{"compound": "monoclinic Fe21Zn2Mg7O39N", "space_group": "#8", "method": "r²SCAN", "bulk modulus [GPa]": 177}
{"compound": "RuIrSn6", "space_group": "P63/mmc", "method": "r²SCAN", "density [g/cm³]": 7.97, "energy above competing phases [meV/atom]": 212, "cohesive energy [eV/atom]": 4.10, "states at Fermi level [per eV per atom]": 0.55}